Crystal; Symmetry; Theory; DOS mass of holes m_dh from G0W0 quasiparticle bands [m₀]
zircon-type HfSiO₄; -; G₀W₀@r²SCAN, with spin-orbit coupling where it matters, at 300 K; 3.65
zinc-blende GeSi; F-43m; G₀W₀@r²SCAN, with spin-orbit coupling where it matters, at 300 K; 0.56
Sr3Ga3SbSi2O14; P321; G₀W₀@r²SCAN, with spin-orbit coupling where it matters, at 300 K; 14.86
Ga7AlP8; F-43m; G₀W₀@r²SCAN, with spin-orbit coupling where it matters, at 300 K; 0.98
ZnTiN2; Pna21; G₀W₀@r²SCAN, with spin-orbit coupling where it matters, at 300 K; 5.68
HfO2; Pca21; G₀W₀@r²SCAN, with spin-orbit coupling where it matters, at 300 K; 2.66
rock-salt ScN; Fm-3m, No. 225; G₀W₀@r²SCAN, with spin-orbit coupling where it matters, at 300 K; 0.95
cubic HfPbO₃; -; G₀W₀@r²SCAN, with spin-orbit coupling where it matters, at 300 K; 2.89